First-principles data

1. orthorhombic Ca2Si (Pnma), Al on Si's site: r²SCAN with HSE06 band edges unpaired electron count at charge 0 1, unpaired electron count at charge -1 0.00
2. cubic diamond (C), Be–Mg defect pair (BeC–MgC): HSE06 magnetic moment (q = +1) 1 μ_B, magnetic moment (q = 0) 2 μ_B, magnetic moment (q = -1) 1 μ_B, magnetic moment (q = -2) 0 μ_B
3. YSeF (P21/m), Se vacancy, site 2e at 0.16 0.25 0.99, in the growth that favours it most: r²SCAN with HSE06 band edges (remark: further charges may be stable) formation energy at the VBM for charge state +2 -2.35 eV, formation energy at the VBM for charge state +1 -0.13 eV, formation energy at the VBM for charge state 0 2.48 eV
4. HfO2 (Pca21), Ni on Hf's site: r²SCAN with HSE06 band edges unpaired electron count at charge -4 0.00
5. InYBa2Se5(010) surface (Cmc2_1), top layer Se, then InSe: r²SCAN+rVV10 perpendicular relaxation of the outermost selenium atoms away from the slab's central plane -0.04 angstrom
6. AlScCO (P6_3mc), vacancy on the O sublattice (VO): r²SCAN with HSE06 band edges (remark: further charges may be stable) photoluminescence linewidth at 300 K for recombination of a conduction-band electron with the defect in charge state +1 0.44 eV
7. Sc4AsS2 (Cmcm), (001) surface, ending in half a plane of ScAs over Sc: r²SCAN half the trace of the surface stress tensor (tensile positive) 0.5 N/m
8. MoZnTeO6 (P2_12_12), substitutional Fe on the Zn site (FeZn): r²SCAN+rVV10 with HSE06 band edges emission FWHM at 300 K for hole capture in charge state 0 0.54 eV
9. Hf2Ba3O7 (I4/mmm), substitutional K on the Ba site (KBa), 4e Wyckoff site, (x, y, z) = (0, 0, 0.19): HSE06 (remark: further charges may be stable) (+/-) defect level above the top of the valence band 0.59 eV, (+/-) defect level below the bottom of the conduction band 4.60 eV
10. 2H-AlN, Ti interstitial (Ti_i): r²SCAN with HSE06 band edges (+/0) defect level above the top of the valence band 4.72 eV, (+/0) defect level below the bottom of the conduction band 0.88 eV
11. Ge0.5Ti0.5O2 (P4_2/mnm), random solid solution: r²SCAN ⟨d_NN(Ge–O)⟩ 1.90 angstrom, ⟨d_NN(Ti–O)⟩ 1.95 angstrom
12. rh-In2O3(10-11) surface, top layer O, then In, from the bulk band edges: HSE06 CBM depth below vacuum 5.21 eV [expt.: In2O3 (Ia-3): electron affinity = 4.5 eV]
13. Sc3Cu2Al (P4/mmm): r²SCAN atomic volume 17.8 Å³/atom
14. K2NiF4-type Ca2SiO4 (I4/mmm), interstitial Ca: HSE06 (remark: further charges may be stable) (2+/+) defect level above the top of the valence band 5.25 eV, (2+/+) defect level below the bottom of the conduction band 0.88 eV, (+/0) defect level above the top of the valence band 5.74 eV, (+/0) defect level below the bottom of the conduction band 0.39 eV
15. zinc-blende GaAs (F-43m), S on As's site next to Zn on Ga's site: HSE06 pairing energy (isolated defects minus complex) for (S_As–Zn_Ga)⁰ formed from S_As⁺ + Zn_Ga⁻ 0.58 eV
16. MgCu2O4 (I4_1/a), neutral vacancy on the Mg sublattice (VMg), Mg-rich growth conditions: r²SCAN defect formation enthalpy ΔH_f 9.63 eV
17. CdGe(As0.896P0.104)2 (I-42d), random solid solution: HSE06 theoretical energy band gap 0.64 eV
18. GdRu2P2 (I4/mmm): r²SCAN magnetization M 0.00 μB/atom
19. Sr3Ba3Sb2N2 (P6_3/mmc), vacancy on the Sb sublattice (VSb), 2a site at (0, 0, 0): r²SCAN+rVV10 with HSE06 band edges (remark: further charges may be stable) zero-phonon energy for electron capture at a centre of charge +2 0.72 eV, structural relaxation energy after a defect of charge +2 captures an electron 0.23 eV, ⟨ħω⟩ (e⁻ capture, initial q = +2) 29 meV, lower bound to the Huang-Rhys S factor for electron capture at a centre in charge state +2 7.9, classical barrier for nonradiative electron capture in the +2 charge state 0.25 eV, peak photon energy emitted if electron capture by the +2 charge state is radiative 0.48 eV
20. C8H14ClGaN6S2 (P-1), vacancy on the Ga sublattice (VGa), chemical potentials set by the host's decomposition products: r²SCAN+rVV10 with HSE06 band edges formation energy with the Fermi level at midgap 3.25 eV
21. Ca4As3 (Pbam), substitutional S on the As site (SAs), site multiplicity 8, Wyckoff letter i, coordinates 0.16, 0.18, 0.23: r²SCAN+rVV10 with HSE06 band edges (remark: further charges may be stable) (+/0) defect level above the top of the valence band 0.85 eV, (+/0) defect level below the bottom of the conduction band 0.28 eV
22. V4SiSb2(110) surface (I4/mcm), top layer a half-occupied layer of Sb, then 2 V: r²SCAN half the trace of the surface stress tensor (tensile positive) 1.7 N/m
23. Sc4O5(001) surface (I4/m), top layer Sc4O5, then Sc4O5: r²SCAN perpendicular relaxation of the outermost scandium atoms away from the slab's central plane -0.06 angstrom
24. ScBi3S6(21-34) surface (R-3), top layer Bi2S3, then S, from the bulk band edges: HSE06 E_vac − E_VBM 5.91 eV